Simulation summary

With r2SCAN, we obtain for AgCuZnSnTe₄ [I4̄] (non-spin-polarized) a volume of 30.4 Å³ per atom.
With HSE06+D3, we obtain for ordered ZnSe₀.₂S₀.₈ [I4̄m2] a volume of 19.8 Å³ per atom.
Calculations on Zr₈Mo₁₅TeO₆₄ [Cm] with rev-vdW-DF2 yield a volume of 15.2 Å³ per atom.
Calculations on Li₄GaTiSi₂O₈(PO₄) [Cc] with r2SCAN yield a volume of 10.6 Å³ per atom.
With r2SCAN, we obtain for intermetallic GdCd₂Sn [P4/mmm] a volume of 24.1 Å³ per atom.
Calculations on HgZnSiS₄ [I4̄] with r2SCAN yield a volume of 22.7 Å³ per atom.
With r2SCAN, we obtain for ScCu4P2 [P42/mnm] a volume of 13.2 Å³ per atom.
With HSE06, we obtain for indium rhenium oxide (In₆ReO₁₂) [R3̄] a volume of 12.2 Å³ per atom.